According to r2SCAN+rVV10, F2 S1 Si1 (Pnna) has an average Bader volume of Si of 3.9 Å3, an average Bader volume of S of 33.1 Å3 and an average Bader volume of F of 17.3 Å3.

According to r2SCAN+rVV10, LaZrSb (P4/nmm) has an average Bader volume of La of 27.1 Å3, an average Bader volume of Zr of 20.8 Å3 and an average Bader volume of Sb of 36.3 Å3.

At the r2SCAN meta-GGA level, Fe1 Li1 Pt6 (Fm3̄m) shows an average Bader volume of Li of 3.0 Å3, an average Bader volume of Fe of 9.4 Å3 and an average Bader volume of Pt of 17.2 Å3.

According to r2SCAN meta-GGA, Al1 In1 Mg1 S4 (Imma) has an average Bader volume of Mg of 5.6 Å3, an average Bader volume of In of 14.6 Å3, an average Bader volume of Al of 5.7 Å3 and an average Bader volume of S of 29.2 Å3.

At the r2SCAN meta-GGA level, Ga1 Ge2 La6 (Immm) shows an average Bader volume of La of 30.0 Å3, an average Bader volume of Ga of 37.7 Å3 and an average Bader volume of Ge of 29.9 Å3.

According to r2SCAN meta-GGA, Ca3Ta4O12F2 (R-3m) has an average Bader volume of Ca of 12.2 Å3, an average Bader volume of Ta of 8.9 Å3, an average Bader volume of O of 14.5 Å3 and an average Bader volume of F of 16.6 Å3.

According to r2SCAN meta-GGA, In1 Pd7 Si2 (I4/mmm) has an average Bader volume of Pd of 17.2 Å3, an average Bader volume of In of 15.0 Å3 and an average Bader volume of Si of 10.1 Å3.

At the r2SCAN meta-GGA level, pyrite-type NiAs₂ shows an average Bader volume of Ni of 11.6 Å3 and an average Bader volume of As of 17.9 Å3.